Calculations on Nb<sub>5</sub>CrCN<sub>5</sub> [Pm, monoclinic] with HSE (remark: not the ground state) yield a N(E) within ~0.4 eV of E<sub>F</sub> of 0.297 states/eV per atom, a spin polarization near the Fermi level of 5.46 % and a maximum site-projected spin moment of 2.845 μB.
Experimentally, FePd3 (Pm-3m) has an ordered moment of 2.72 μB (Cu3Au type, for Fe, ordered state). With r2SCAN+rVV10, we obtain for L12 FePd<sub>3</sub> a N(E) within ~0.4 eV of E<sub>F</sub> of 0.713 states/eV per atom, a spin polarization near the Fermi level of -45.36 % and a maximum site-projected spin moment of 3.581 μB.
With r²SCAN, we obtain for S substituting for Se in Cu2PSe4 [I-42m] (1 in 20) a lattice parameter along the a axis of 5.655 Å, a c lattice constant of 9.780 Å, an average nearest-neighbor distance at the 3-coordinate dopant site of 2.200 Å and a relative variation of the volume per atom of -0.758 %.
Calculations on a Pb-for-Rh substitution (PbRh) in B2 RhAl [Pm-3m, cubic] (1/16 substitution) with HSE yield a substitutional energy of 6.79 eV.
With GGA-PBEsol, we obtain for Mg2Ag2In [P4/mbm] an E<sub>f</sub> of -0.18 eV atom⁻¹.
Calculations on Ru substituting for V in VCo3 [Pm-3m] (1 in 8) with r²SCAN yield a lattice parameter along the a axis of 3.482 Å, an average nearest-neighbor distance at the 12-coordinate dopant site of 2.460 Å and a relative variation of the volume per atom of 0.552 %.
With rVV10, we obtain for a neutral S vacancy defect (VS) (site 1 of 2) in Pt<sub>3</sub>TeS<sub>2</sub>Se<sub>3</sub> [P3m1, trigonal] (36-atom simulation cell) a N(E) within ~0.4 eV of E<sub>F</sub> of 0.357 states/eV per atom.
Calculations on a neutral In-on-Sc antisite (site 3 of 3) in Sc3InN4 [Cmmm] (32-atom cell) with HSE yield a computed maximum gap around the Fermi energy of 2.161 eV and a computed E<sub>gap</sub> (HOMO-LUMO) of 2.161 eV.
With r²SCAN, we obtain for Ti<sub>3</sub>Nb<sub>3</sub>Rh<sub>4</sub>Cu<sub>4</sub>Al<sub>2</sub> [Fmm2, orthorhombic] a computed electronic band gap of 0.00 eV.
Calculations on a neutral In vacancy in SrIn2N2 [P63/mmc] (40-atom cell, from the pure elements) with GGA-PBEsol yield an E<sub>form</sub> of 4.32 eV.
With HSE12s, we obtain for the (110) surface of MoCu5 [P4/mmm] (9.0 Å film) (remark: doubtful: it includes the strain energy of another functional's geometry) a surface energy σ of 1.66 J m-2.
With r²SCAN, we obtain for the Mo-Au compound MoAu<sub>5</sub> [Amm2, orthorhombic] a volume per atom of 17.2 Å³/atom.
Calculations on the (11-20) surface plane of Sc-Au-Cu-Ga compound Sc<sub>4</sub>Au<sub>2</sub>CuGa [R-3m, rhombohedral] (slab thickness = 11.7 Å) with HSE yield a computed electronic band gap of 0.00 eV.
Calculations on the (100) surface plane of Cd<sub>4</sub>HgO<sub>5</sub> (cadmium mercury oxide) [C2/m, monoclinic] (slab thickness = 14.4 Å) with HSE yield a computed electronic band gap of 0.58 eV.
With MACE-MPA-0 (machine-learned potential), we obtain for the Nb-Fe compound Nb<sub>7</sub>Fe<sub>6</sub> [R-3m, rhombohedral] a Hill-averaged shear modulus G<sub>H</sub> of 53.47 GPa, a VRH Young's modulus of 146.2 GPa, a C11 of 277.6 GPa, a C12 of 152.0 GPa, a C13 of 141.9 GPa and a C33 of 237.7 GPa.
Calculations on the Ti-Zn-Al compound Ti<sub>5</sub>Zn<sub>4</sub>Al [P4/mmm, tetragonal] with GGA-PBEsol yield a B<sub>0</sub> of 121 GPa.